First-principles data

With r2SCAN, we obtain for the (011) surface of Nb1 O5 V1 in #62 a surface energy per unit area of 0.54 J m-2.